Calculated properties

| Crystal | Space group | Case | Functional | Result |
|---|---|---|---|---|
| m-HfO2 | - | iron in an interstitial position (Fe_i), charge 0, spin 1, about C1 symmetry, nucleus: Hf with 7 O at 2.09 to 2.25 Å and 1 Fe at 2.62 Å, 2.62 Å from the atom with the most spin | HSE06 | Voronoi atomic spin population ρ -0.079 electrons; net s-electron spin within the atom's projector augmented-wave sphere -0.001 electrons; spin-up minus spin-down p occupation in the atom's PAW sphere -0.002 electrons; atomic d spin population ρd (PAW sphere) -0.069 electrons |
| 4H-SiC | #186 | vacancy–fluorine complex (V_C–F_C), 4H polytype, charge -1, on the C site with 4 Si at 1.89 Å, atom: Si with 2 C at 2.19 to 2.20 Å, 3 Si at 2.31 to 2.44 Å and 1 F at 2.58 Å, 1.0 Å from the defect | r2SCAN | ground-state Bader charge of Si 1.22 e; shift in the QTAIM atomic charge of Si from its value in the defect-free crystal -1.51 e |